DFT results

Calculations on the formation of CCH₂CHC* and CCHCHC* from CCHCH₂CCCHCHC* on ruthenium (0001) precovered with CN at an areal density of 2.0 × 10¹⁴ cm⁻² (in-plane cell area 1.02 nm²) with optB88-vdW//rev-vdW-DF2 (remark: the same calculation in rev-vdW-DF2 missed its lab check on clean surfaces' barriers; close to its periodic image, so may depend on the cell's size) yield an activation barrier from the adsorbed reactant of 0.90 eV, a reverse activation barrier from the separately adsorbed products of 1.31 eV and an energy of the transition state less that on the clean surface, both relative to the gas of 0.11 eV.